Calculated properties

Task: estimate the SevenNet-0 (machine-learned potential) result for the (101) face of Sn3La6O2 (I4/mmm) (slab thickness = 4.8 Å).
Answer: surface energy 0.6 J/m²